With PBEsol on HSE06 geometries, we obtain for the In-H pair (In_Hf–H_i) in monoclinic hafnium dioxide (charge -1, spin 1/2, about C1 symmetry, nucleus: Hf with 7 O at 2.10 to 2.24 Å and 1 H at 2.38 Å, with the most spin) (remark: this charge is never the stable one) a Voronoi atomic spin population ρ of 0.238 electrons.
With PBEsol on HSE06 geometries, we obtain for the C-C pair (C_Si–C_i) in 4H-carborundum (4H polytype, charge -1, spin 1/2, on the quasi-cubic site of Si, about Cs symmetry, nucleus: Si with 4 C at 1.83 to 1.89 Å, 2.67 Å from the atom with the most spin, mean of 2 alike) a Voronoi atomic spin population ρ of 0.033 electrons.
Calculations on the Au-Fe pair (Au_Si–Fe_i) in diamond cubic elemental silicon (space group Fd-3m) (charge +1, spin 1, about Cs symmetry, nucleus: Fe with 9 Si at 2.42 to 2.86 Å and 1 Au at 2.59 Å, part of the defect and with the most spin) with PBEsol on HSE06 geometries (remark: another electronic state than HSE06's; may be spin-contaminated) yield a Voronoi atomic spin population ρ of 1.884 electrons.
With r2SCAN on HSE06 geometries, we obtain for the Al-W pair (Al_Hf–W_Hf) in ordered Hf0.5Zr0.5O2 (space group Pc) (polar orthorhombic phase, Hf and Zr in alternate (001) planes, charge -1, spin 1, about C1 symmetry, nucleus: W with 7 O at 1.98 to 2.31 Å, part of the defect and with the most spin) a Voronoi atomic spin population ρ of 1.465 electrons.
Calculations on the Cl-vacancy pair (Cl_O–V_O) in monoclinic zirconium oxide (charge +2, spin 1/2, on the O site with 3 Zr at a mean 2.09 Å and the O site with 3 Zr at a mean 2.09 Å, about C1 symmetry, nucleus: Zr with 5 O at 2.02 to 2.14 Å and 1 Cl at 2.43 Å, 3.61 Å from the atom with the most spin) with HSE06 hybrid DFT yield a Voronoi atomic spin population ρ of 0.143 electrons, a site-projected net spin of s character (PAW sphere) of 0.010 electrons, a p-orbital spin population in the atom's PAW sphere of 0.003 electrons, a d-orbital spin population in the atom's PAW sphere of 0.060 electrons and an atomic f spin population ρf (PAW sphere) of 0.001 electrons.
Calculations on Hf on Ga's site in zinc-blende GaP (space group F-43m) (charge 0, spin 1/2, about D2 symmetry, nucleus: Hf with 4 P at 2.49 Å, part of the defect and with the most spin) with DD-PBE0 on HSE06 geometries yield a Voronoi atomic spin population ρ of 0.524 electrons.
Calculations on a Ta interstitial defect (Ta_i) in zinc blende gallium(III) arsenide (charge +1, spin 1, about C3v symmetry, nucleus: Ta with 4 Ga at 2.52 to 2.70 Å and 6 As at 2.83 to 2.89 Å, part of the defect and with the most spin) with DD-PBE0 on HSE06 geometries yield a Voronoi atomic spin population ρ of 1.157 electrons.
With PBEsol on HSE06 geometries, we obtain for a Mn interstitial defect (Mn_i) in diamond-cubic germanium (at the measured lattice, charge +2, spin 5/2, about Td symmetry, nucleus: Mn with 10 Ge at 2.57 to 2.88 Å, part of the defect and with the most spin) a Voronoi atomic spin population ρ of 3.812 electrons.